Computed values

[PET-OMat-S (machine-learned potential)] YAu₃P in P4mm: elastic constant C44 = 8.36 GPa, Poisson's ratio (Hill average) = 0.428, longitudinal speed of sound in a polycrystal = 2.931 km/s, transverse speed of sound in a polycrystal = 1.040 km/s, elastic Debye temperature = 129.8 K
[SevenNet-0 (machine-learned potential)] LuSc3N4 in P-6m2: elastic constant C44 = 104.7 GPa, Poisson's ratio (Hill average) = 0.313
[PET-OMat-S+D3(BJ) (machine-learned potential)] Ga2CS in I-42d: elastic constant C44 = 91.94 GPa, Poisson's ratio (Hill average) = 0.237, longitudinal speed of sound in a polycrystal = 6.378 km/s, transverse speed of sound in a polycrystal = 3.743 km/s, elastic Debye temperature = 492.6 K
[MACE-MPA-0 (machine-learned potential)] ZrTiLiIn in P4mm: elastic constant C44 = 55.37 GPa, Poisson's ratio (Hill average) = 0.340, longitudinal speed of sound in a polycrystal = 4.162 km/s, transverse speed of sound in a polycrystal = 2.051 km/s, elastic Debye temperature = 258.1 K